Simulation summary

Crystal; Case; Theory; Remark; Molecular adsorption energy (negative if bound) [eV]
amorphous HfO2 with 6.7 F per nm²; "MoO2Cl2 adsorbed on a full inhibitor layer of (dimethylamino)trimethylsilane (bound by SiMe3(NMe2) + F* → C2H6N* + SiC3H9F; 2.5 per nm²), less one molecule per cell,, 1.19 nm² cell"; HSE06-D3(BJ)//r2SCAN+rVV10; "not checked against measurements; one patch of a glass that a learned potential made; the slab has a lower form"; -1.49